gallium zinc oxide (amorphous, 1 Ga per 5 Zn), O atom (neighbours Zn at 1.91 Å (which has 4 O), Zn at 1.99 Å (4 O), Zn at 2.02 Å (5 O), Zn at 2.03 Å (4 O); 3.3 Å from the defect) at an O vacancy (charge 0; the missing O was bonded to 2 Ga and 1 Zn; nearest metals Ga at 1.3 Å, Ga at 1.5 Å, Zn at 2.6 Å, Zn at 3.1 Å and Zn at 3.1 Å); r2SCAN ΔSCF (remark: not checked against measurements; a learned potential made the glass); ΔBE(O 1s) relative to the O mean in the defect-free film -0.22 eV
4H-carborundum (space group P6₃mc), C-P pair (C_Si–P_Si), kk configuration on Si sites, total magnetic moment 1 μ_B for q = 0 and 0 μ_B for q = -1; DFT-r2SCAN (remark: one charge is never the lowest (negative U); such values missed their lab check); reorganization energy in charge state 0, from the optimized geometry of charge state -1 0.79 eV; Huang-Rhys parameter for charge state 0, from the relaxed geometry of charge state -1 12; ħΩ (charge 0, 0/-1 configuration coordinate) 60 meV; reorganization energy in charge state -1, from the optimized geometry of charge state 0 0.45 eV; Huang-Rhys parameter for charge state -1, from the relaxed geometry of charge state 0 7.3; ħΩ (charge -1, 0/-1 configuration coordinate) 56 meV
CHCHCCHCH* on Rh(100); rev-vdW-DF2 (remark: this method missed its lab check); formation energy (reference species: CH₄(g), H₂(g)) 3.80 eV
B adatom on Mo(211); transition-state theory on PBEsol with r2SCAN+rVV10's prefactor (remark: the same calculation in r2SCAN+rVV10 missed its lab check on barriers; the saddle lies beneath the surface; the prefactor is assumed, and may be tenfold off); per-path rate constant for hopping in the direction with the second-lowest barrier at 25 °C 1.5e-19 s⁻¹; per-path rate constant for hopping in the direction with the second-lowest barrier at 100 °C 3.7e-13 s⁻¹; per-path rate constant for hopping in the direction with the second-lowest barrier at 250 °C 7e-06 s⁻¹; per-path rate constant for hopping in the direction with the second-lowest barrier at 400 °C 0.077 s⁻¹
amorphous In-Ga-Zn-O (In:Ga:Zn = 10:1:1), O atom (bonded to 3 In and 1 Ga; 3.21 Å from the defect) at an O vacancy (charge +2; the missing O was bonded to 2 In and 1 Ga; nearest metals Ga at 2.1 Å, In at 2.4 Å, In at 2.4 Å, Zn at 2.9 Å and In at 3.5 Å); DFT-r2SCAN (remark: such values missed their lab check; a learned potential made the glass); electric quadrupole coupling constant C_Q of the O-17 nucleus -4.01 MHz; η (EFG) 0.25
a 5-atom Ru cluster on α-cristobalite SiO2(101) with 4.9 Cl per nm², lowest heaped or upright form; r2SCAN+rVV10 (remark: the heaped form may be barely stable, or a saddle); closest Ru···Ru contact within the cluster 2.24 angstrom; shortest distance to a surface O atom 2.36 angstrom; net atomic charge summed over the cluster, Bader method 0.08 e; net spin magnetisation of the cluster by Hirshfeld partitioning 0.0 Bohr magnetons; adhesion energy of the cluster to the support, without cluster relaxation energy (positive = attractive) 1.78 eV
pristine Au(111), ordered monolayer of the phosphonic acid C7H9O3P (R-PO(OH)2 → RPO3H* + ½ H2, R = benzyl), areal density 4.58 nm⁻², 2-molecule supercell; r2SCAN+rVV10 on rev-vdW-DF2 geometries (remark: not checked against measurements; without the herringbone reconstruction); grafting energy per molecule from the vapour onto the ungrafted surface (favourable when negative) -0.89 eV; φ (uncoated substrate) 5.29 eV
wurtzite aluminium nitride (space group P6₃mc), Ga-Zr pair (Ga_Al–Zr_Al), charge 0, spin 1/2, about Cs symmetry, nucleus: N with 3 Al at 1.85 to 1.87 Å and 1 Zr at 2.14 Å, 2.14 Å from the atom with the most spin; DD-PBE0 on HSE06 geometries (remark: the sign means little, as η is near 1); ¹⁴N NQCC 0.59 MHz
hexagonal gallium(III) nitride, Mg-F pair (Mg_Ga–Fᵢ), charge -1, spin 1/2, about Cs symmetry, nucleus: F with 1 Mg at 1.85 Å, part of the defect, 2.18 Å from the atom with the most spin; PBEsol on HSE06 geometries; spin density integrated over the atom's Voronoi cell 0.093 electrons
AlCl₃(ads) → AlCl₂(ads) + Cl(ads) on Al-terminated Ni₂Al₃(101̄1); optB88-vdW//rev-vdW-DF2 (remark: this method puts whole depositions too far uphill); reaction energy for separately adsorbed reactants and products 0.11 eV
gallium zinc oxide (amorphous, 5 Ga per 1 Zn), O atom (bonded to 3 Ga at 1.84 to 1.96 Å), defect-free, melt-quenched sample 8; HSE06 on r2SCAN geometries (remark: such values missed their lab check; a learned potential made the glass); electric quadrupole coupling constant C_Q of the O-17 nucleus 5.07 MHz
aqueous [Rh(C2H8N2)(H2O)4]³⁺, octahedral, singlet, ligand bound by 2 amine N; ligand, in any protonation state: ethylenediamine; B3LYP-D4/C-PCM with no outer waters; harmonic frequency of the highest-energy normal mode 3780 cm-1
hafnium zirconate (HfZrO₄) (space group Pc), Sc-vacancy pair (Sc_Hf–V_O), ordered alloy, lowest-energy configuration for each charge state; DD-r2SCAN (remark: not checked against measurements); relaxation volume in charge state -1 with the Fermi level at the valence band maximum -1.1 Å3; relaxation volume of the defect with charge -1, electron chemical potential at the CBM -3.3 Å3; linear strain dependence of the formation energy under in-plane biaxial tension on (001), defect charge -1, Fermi level pinned at the valence band edge 3 meV/%; first derivative of the defect formation energy with respect to tensile strain, [100] uniaxial stress, q = -1, Fermi level pinned at the top of the valence band 27 meV/%
the aqueous cleavage of the Ta-O bond of TaO(OH)2-OTaO(OH)2 (a cluster model of Ta2O5) by HO2⁻ (keeping its O-O bond), 3 further explicit waters, etchant at 1 mol/L, a path on which the metal first binds the new group; ωB97M-V/C-PCM//B3LYP-D4 (remark: this method missed its lab check; in ωB97M-V/SMD it lies below a neighboring minimum, so is no barrier from that side; includes the metal's uptake of water; the metal may hold too few waters; forms with a further bridge, which can be much lower, were left out); free energy of the H-transfer transition state TS3 relative to the isolated reactants at 25 °C -216.4 kJ mol⁻¹
Br* on Si-terminated tetragonal MoSi₂(112) pre-covered with 6.5 Br nm⁻², cell cross-section 1.24 nm^2; rev-vdW-DF2 (remark: this method missed its lab check on clean surfaces; the surface itself rearranges; the layer has a lower arrangement that the search missed); adsorption energy E_ads (negative = bound) -2.70 eV; adsorption energy penalty vs. the clean surface (positive = weaker binding) 0.55 eV
initially bare Si(100), with buckled dimers (p(2×2)), after adsorbing 6.8 S per nm², removal of one surface atom as Si(g), 1.18 nm² cell; rev-vdW-DF2//r2SCAN+rVV10 (remark: not checked against measurements; a rebuilt layer, which a real surface needn't reach; an upper bound); lowest removal energy found among the sites, with any ligands supplied by the surface 5.62 eV